With r²SCAN, we obtain for the N interstitial in α-aluminum oxide (charge +3) (remark: such values missed their lab check; metastable, as the same atoms form a lower defect) an oxygen 1s initial-state core-level shift (CLS) in binding energy with respect to the pristine crystal, for the one atom with the lower value among 2 inequivalent types 1.4 Å from the center of the defect of 4.52 eV, an initial-state ΔE_B(O 1s) w.r.t. perfect crystal (one atom at r = 1.4 Å from defect center, higher-valued of 2 site types at this r) of 4.59 eV, an initial-state O 1s BE shift vs. pristine bulk (one atom, 1.5 Å from defect center) of 4.55 eV, an average change in oxygen 1s binding energy from its perfect-crystal value for 2 atoms 2.4 Å from the defect center (initial-state approximation) of 1.14 eV, an initial-state O 1s BE shift vs. pristine bulk (one atom, 2.5 Å from defect center) of 1.11 eV and an initial-state O 1s BE shift vs. pristine bulk (one atom, 2.8 Å from defect center) of 1.34 eV.

Calculations on a vacancy on the O sublattice adjacent to Sn at the Hf position in monoclinic hafnia (charge +2, on the O site with 3 Hf at 2.04 to 2.14 Å) with r²SCAN (remark: such values missed their lab check) yield an initial-state O 1s BE shift vs. pristine bulk (one atom, 5.1 Å from defect center) of 0.71 eV.

Calculations on S at the O position adjacent to As at the Si position in low quartz (silicon dioxide) (charge +1) with r²SCAN (remark: such values missed their lab check) yield an initial-state O 1s BE shift vs. pristine bulk (one atom, 3.2 Å from defect center) of 1.10 eV, an initial-state Si 2p BE shift vs. pristine bulk (one atom, 3.4 Å from defect center) of 1.12 eV, an initial-state O 1s BE shift vs. pristine bulk (one atom, 3.5 Å from defect center) of 1.10 eV, an oxygen 1s initial-state core-level shift (CLS) in binding energy with respect to the pristine crystal, for the one atom with the lower value among 2 inequivalent types 3.6 Å from the center of the defect of 0.66 eV, an initial-state ΔE_B(O 1s) w.r.t. perfect crystal (one atom at r = 3.6 Å from defect center, higher-valued of 2 site types at this r) of 1.03 eV and an initial-state Si 2p BE shift vs. pristine bulk (one atom, 3.7 Å from defect center) of 1.18 eV.

With r²SCAN, we obtain for F at the O position in HfZrO4 (HZO) (Pc) (polar orthorhombic phase, Hf and Zr in alternate (001) planes, charge +1, on the O site with 2 Hf at 2.04 to 2.13 Å and 1 Zr at 2.17 Å) (remark: such values missed their lab check) an initial-state O 1s BE shift vs. pristine bulk (one atom, 3.0 Å from defect center) of 0.15 eV, an initial-state O 1s BE shift vs. pristine bulk (one atom, 3.1 Å from defect center) of 0.17 eV, an initial-state O 1s BE shift vs. pristine bulk (one atom, 3.4 Å from defect center) of 0.17 eV, an initial-state O 1s BE shift vs. pristine bulk (one atom, 3.7 Å from defect center) of 0.22 eV, an initial-state O 1s BE shift vs. pristine bulk (one atom, 4.2 Å from defect center) of 0.33 eV and an average change in oxygen 1s binding energy from its perfect-crystal value for 2 atoms 4.3 Å from the defect center (initial-state approximation) of 0.29 eV.

Calculations on Ag at the In position in bixbyite indium(III) oxide (charge 0, on the In site with 6 O at 2.13 to 2.23 Å) with r²SCAN (remark: such values missed their lab check) yield an average change in oxygen 1s binding energy from its perfect-crystal value for 2 atoms 2.0 Å from the defect center (initial-state approximation) of 0.76 eV, an average change in oxygen 1s binding energy from its perfect-crystal value for 2 atoms 2.1 Å from the defect center (initial-state approximation) of 0.57 eV and an average change in oxygen 1s binding energy from its perfect-crystal value for 2 atoms 2.5 Å from the defect center (initial-state approximation) of -0.68 eV.